Simulation summary

| Compound | Symmetry | Functional | ΔHf [eV atom⁻¹] |
|---|---|---|---|
| ZrPtZn2 | F-43m, cubic | DFT-LDA | -0.62 |